DFT results

Rh, vacancy-assisted diffusion of substitutional Pt on Rh sites, path: the lowest for long-range travel
functional: r²SCAN
migration barrier Em: 1.89 eV

ring-closed C(CH2CH3)(SiCl3)CHCHCHCH adsorbed on the silicon-terminated (111) face of NiSi2
functional: rev-vdW-DF2
shortest interfacial C–Si bond, adsorbate C to surface Si: 1.98 Å
maximum C-C bond length within the adsorbate: 1.58 Å
d_C–Si of the adsorbed species: 1.90 Å
d_Si–Cl of the adsorbed species: 2.06 Å